DFT results

At the GGA-PBE level, rhombohedral Sc3In2N5 (R-3m) shows a theoretical max. energy gap near EF of 1.197 eV and a theoretical gap between the highest occupied and lowest unoccupied levels of 1.197 eV.